F on O's site in amorphous In-Ga-Zn oxide (In:Ga:Zn = 3:2:1), charge +1, as a fluoride ion, with F bonded to Ga at 1.91 Å, In at 2.21 Å by r²SCAN (remark: a learned potential made the glass) => highest harmonic vibrational frequency of the defect atoms (host fixed) 435 1/cm, AIM charge q(F) of that atom -0.80 e
F interstitial in amorphous In-Ga-Zn-O (In:Ga:Zn = 1:1:4), charge -1, as a fluoride ion, with F bonded to Zn at 2.05 Å, In at 2.14 Å, Zn at 2.18 Å by r²SCAN (remark: a learned potential made the glass) => highest harmonic vibrational frequency of the defect atoms (host fixed) 372 1/cm, AIM charge q(F) of that atom -0.79 e
single F-for-O substitution in an amorphous oxide with cation composition In:Ga:Zn = 2:1:2, charge +1, as a fluoride ion, with F bonded to In at 2.15 Å, Zn at 2.22 Å, In at 2.39 Å by r²SCAN (remark: a learned potential made the glass) => highest harmonic vibrational frequency of the defect atoms (host fixed) 348 1/cm, AIM charge q(F) of that atom -0.80 e
O-site N in amorphous In-Zn mixed oxide ([In]:[Zn] = 1:3), charge -1, as a nitride ion, with N bonded to Zn at 1.91 Å, Zn at 1.92 Å, Zn at 1.96 Å, In at 2.05 Å by r²SCAN (remark: a learned potential made the glass) => highest harmonic vibrational frequency of the defect atoms (host fixed) 716 1/cm, AIM charge q(N) of that atom -1.46 e
N on O's site in amorphous In-Ga-Zn oxide (In:Ga:Zn = 5:1:3), charge -1, as a nitride ion, with N bonded to Zn at 1.97 Å, In at 2.08 Å, In at 2.09 Å, In at 2.20 Å by r²SCAN (remark: a learned potential made the glass) => highest harmonic vibrational frequency of the defect atoms (host fixed) 674 1/cm, AIM charge q(N) of that atom -1.56 e
one F atom replacing one O atom in a-InGaZnO4 at a reduced density of 5.24 g/cm³, charge +1, as a fluoride ion, with F bonded to Ga at 1.90 Å, Zn at 2.06 Å, In at 2.62 Å by r²SCAN (remark: a learned potential made the glass) => highest harmonic vibrational frequency of the defect atoms (host fixed) 429 1/cm, AIM charge q(F) of that atom -0.80 e
interstitial Cl in amorphous In-Ga-Zn oxide (In:Ga:Zn = 3:1:1), charge -1, as a chloride ion, with Cl bonded to Zn at 2.36 Å, In at 2.60 Å, In at 2.62 Å by r²SCAN (remark: a learned potential made the glass) => highest harmonic vibrational frequency of the defect atoms (host fixed) 274 1/cm, AIM charge q(Cl) of that atom -0.65 e
interstitial O in amorphous Ga-Zn oxide (Ga:Zn = 1:2), charge -2, as an oxide ion, with O bonded to Zn at 1.82 Å, Zn at 1.93 Å, Zn at 1.95 Å by r²SCAN (remark: a learned potential made the glass) => highest harmonic vibrational frequency of the defect atoms (host fixed) 623 1/cm, AIM charge q(O) of that atom -1.24 e
O-site Cl in amorphous In-Zn mixed oxide ([In]:[Zn] = 2:1), charge +1, as a chloride ion, with Cl bonded to Zn at 2.33 Å, Zn at 2.54 Å, In at 2.55 Å, In at 2.64 Å by r²SCAN (remark: a learned potential made the glass) => highest harmonic vibrational frequency of the defect atoms (host fixed) 305 1/cm, AIM charge q(Cl) of that atom -0.66 e
single F-for-O substitution in an amorphous oxide with cation composition In:Ga:Zn = 1:2:1, charge -1, as a fluoride ion, with two electrons trapped near it, with F bonded to Zn at 2.02 Å, Ga at 2.04 Å by r²SCAN (remark: a learned potential made the glass; the ion has left its site, so it's more like an interstitial near a neutral vacancy) => highest harmonic vibrational frequency of the defect atoms (host fixed) 331 1/cm, AIM charge q(F) of that atom -0.81 e
O-site N in amorphous Ga-Zn mixed oxide ([Ga]:[Zn] = 5:1), charge -1, as a nitride ion, with N bonded to Ga at 1.89 Å, Ga at 1.90 Å, Ga at 1.99 Å, Ga at 2.18 Å by r²SCAN (remark: a learned potential made the glass) => highest harmonic vibrational frequency of the defect atoms (host fixed) 766 1/cm, AIM charge q(N) of that atom -1.62 e
single N-for-O substitution in an amorphous oxide with cation composition In:Ga:Zn = 1:1:2, charge -1, as a nitride ion, with N bonded to Zn at 1.92 Å, Zn at 1.94 Å, Zn at 2.08 Å, In at 2.12 Å by r²SCAN (remark: a learned potential made the glass) => highest harmonic vibrational frequency of the defect atoms (host fixed) 567 1/cm, AIM charge q(N) of that atom -1.47 e
O-site Cl in amorphous In-Ga mixed oxide ([In]:[Ga] = 1:1), charge +1, as a chloride ion, with Cl bonded to Ga at 2.48 Å, In at 2.50 Å, Ga at 2.52 Å, In at 2.84 Å by r²SCAN (remark: a learned potential made the glass) => highest harmonic vibrational frequency of the defect atoms (host fixed) 301 1/cm, AIM charge q(Cl) of that atom -0.65 e
Cl on O's site in amorphous In-Ga oxide (In:Ga = 2:1), charge -1, as a chloride ion, with two electrons trapped near it, with Cl bonded to Ga at 2.34 Å, In at 2.54 Å, In at 2.58 Å by r²SCAN (remark: a learned potential made the glass; in a larger cell the conduction band may take its electrons) => highest harmonic vibrational frequency of the defect atoms (host fixed) 282 1/cm, AIM charge q(Cl) of that atom -0.64 e
single Cl-for-O substitution in an amorphous oxide with cation composition In:Ga:Zn = 1:3:6, charge -1, as a chloride ion, with two electrons trapped near it, with Cl bonded to Zn at 2.39 Å, Zn at 2.46 Å, Zn at 2.57 Å by r²SCAN (remark: a learned potential made the glass; the ion has left its site, so it's more like an interstitial near a neutral vacancy) => highest harmonic vibrational frequency of the defect atoms (host fixed) 237 1/cm, AIM charge q(Cl) of that atom -0.67 e
N on O's site in amorphous In-Zn oxide (In:Zn = 5:1), charge -1, as a nitride ion, with N bonded to Zn at 1.93 Å, Zn at 1.94 Å, In at 2.12 Å, In at 2.15 Å by r²SCAN (remark: a learned potential made the glass) => highest harmonic vibrational frequency of the defect atoms (host fixed) 608 1/cm, AIM charge q(N) of that atom -1.50 e
F interstitial in amorphous In-Ga-Zn-O (In:Ga:Zn = 10:1:1), fluorine incorporated as fluoride, binding zinc at 1.98 Å and two indium atoms at 2.22 and 2.54 Å, defect charge -1 by r²SCAN (remark: a learned potential made the glass) => highest harmonic vibrational frequency of the defect atoms (host fixed) 409 1/cm, AIM charge q(F) of that atom -0.79 e
F interstitial in amorphous In-Ga-Zn-O (In:Ga:Zn = 2:2:1), fluoride-type F with three In nearest neighbors (2.16, 2.19, 2.62 Å), defect in the -1 state by r²SCAN (remark: a learned potential made the glass) => highest harmonic vibrational frequency of the defect atoms (host fixed) 378 1/cm, AIM charge q(F) of that atom -0.80 e
F on O's site in amorphous Ga2O3, charge -1, as a fluoride ion, with two electrons trapped near it, with F bonded to Ga at 1.96 Å, Ga at 1.99 Å by r²SCAN (remark: a learned potential made the glass; the ion has left its site, so it's more like an interstitial near a neutral vacancy) => highest harmonic vibrational frequency of the defect atoms (host fixed) 445 1/cm, AIM charge q(F) of that atom -0.80 e
single N-for-O substitution in an amorphous oxide with cation composition In:Ga:Zn = 5:1:6, charge -1, as a nitride ion, with N bonded to In at 2.06 Å, In at 2.11 Å, In at 2.17 Å, In at 2.22 Å by r²SCAN (remark: a learned potential made the glass) => highest harmonic vibrational frequency of the defect atoms (host fixed) 621 1/cm, AIM charge q(N) of that atom -1.47 e
Cl interstitial in amorphous In-Ga-Zn-O (In:Ga:Zn = 1:3:2), charge -1, as a chloride ion, with Cl bonded to Ga at 2.52 Å, Ga at 2.59 Å, Zn at 2.67 Å by r²SCAN (remark: a learned potential made the glass) => highest harmonic vibrational frequency of the defect atoms (host fixed) 233 1/cm, AIM charge q(Cl) of that atom -0.70 e
Cl interstitial in amorphous In-Ga-Zn-O (In:Ga:Zn = 4:1:1), charge -1, as a chloride ion, with Cl bonded to In at 2.59 Å, In at 2.72 Å, In at 2.72 Å by r²SCAN (remark: a learned potential made the glass) => highest harmonic vibrational frequency of the defect atoms (host fixed) 259 1/cm, AIM charge q(Cl) of that atom -0.69 e
N on O's site in amorphous In-Ga oxide (In:Ga = 3:1), charge -1, as a nitride ion, with N bonded to Ga at 1.86 Å, Ga at 2.01 Å, Ga at 2.06 Å, In at 2.08 Å by r²SCAN (remark: a learned potential made the glass) => highest harmonic vibrational frequency of the defect atoms (host fixed) 721 1/cm, AIM charge q(N) of that atom -1.55 e
single N-for-O substitution in an amorphous oxide with cation composition In:Ga:Zn = 2:3:1, charge -1, as a nitride ion, with N bonded to Ga at 1.90 Å, Ga at 1.90 Å, Zn at 2.05 Å, In at 2.10 Å by r²SCAN (remark: a learned potential made the glass) => highest harmonic vibrational frequency of the defect atoms (host fixed) 687 1/cm, AIM charge q(N) of that atom -1.56 e
one added water molecule (whole or as two hydroxyls) in amorphous Ga-Zn oxide (Ga:Zn = 2:1), charge 0, as a whole molecule, with O bonded to Zn at 2.14 Å by r²SCAN (remark: a learned potential made the glass) => highest harmonic vibrational frequency of the defect atoms (host fixed) 3558 1/cm, AIM charge q(O) of that atom -1.27 e
F on O's site in amorphous In-Ga-Zn oxide (In:Ga:Zn = 3:1:2), charge -1, as a fluoride ion, with two electrons trapped near it, with F bonded to In at 2.25 Å, In at 2.29 Å, In at 2.33 Å by r²SCAN (remark: a learned potential made the glass; in a larger cell the conduction band may take its electrons) => highest harmonic vibrational frequency of the defect atoms (host fixed) 313 1/cm, AIM charge q(F) of that atom -0.81 e
interstitial O in amorphous In-Zn oxide (In:Zn = 1:2), charge -2, as an oxide ion, with O bonded to In at 2.10 Å, In at 2.15 Å, In at 2.21 Å by r²SCAN (remark: a learned potential made the glass) => highest harmonic vibrational frequency of the defect atoms (host fixed) 522 1/cm, AIM charge q(O) of that atom -1.29 e
nitrogen incorporated in place of oxygen in the amorphous In2O3 network, charge -1, as a nitride ion, with N bonded to In at 2.11 Å, In at 2.13 Å, In at 2.13 Å, In at 2.22 Å by r²SCAN (remark: a learned potential made the glass) => highest harmonic vibrational frequency of the defect atoms (host fixed) 623 1/cm, AIM charge q(N) of that atom -1.52 e
Cl interstitial in amorphous In-Ga-Zn-O (In:Ga:Zn = 2:1:1), charge -1, as a chloride ion, with Cl bonded to In at 2.42 Å, Ga at 2.61 Å by r²SCAN (remark: a learned potential made the glass) => highest harmonic vibrational frequency of the defect atoms (host fixed) 300 1/cm, AIM charge q(Cl) of that atom -0.66 e
O-site F in amorphous In-Ga mixed oxide ([In]:[Ga] = 1:5), fluoride-type F with three Ga nearest neighbors (1.93, 2.08, 2.11 Å), defect in the +1 state by r²SCAN (remark: a learned potential made the glass) => highest harmonic vibrational frequency of the defect atoms (host fixed) 472 1/cm, AIM charge q(F) of that atom -0.79 e
interstitial O in amorphous In-Ga-Zn oxide (In:Ga:Zn = 2:1:3), charge -2, as an oxide ion, with O bonded to Zn at 1.94 Å, Zn at 1.98 Å, In at 2.19 Å, In at 2.36 Å by r²SCAN (remark: a learned potential made the glass) => highest harmonic vibrational frequency of the defect atoms (host fixed) 552 1/cm, AIM charge q(O) of that atom -1.25 e
N on O's site in amorphous Ga-Zn oxide (Ga:Zn = 1:1), charge -1, as a nitride ion, with N bonded to Ga at 1.86 Å, Ga at 1.89 Å, Zn at 1.96 Å, Zn at 2.08 Å by r²SCAN (remark: a learned potential made the glass) => highest harmonic vibrational frequency of the defect atoms (host fixed) 739 1/cm, AIM charge q(N) of that atom -1.59 e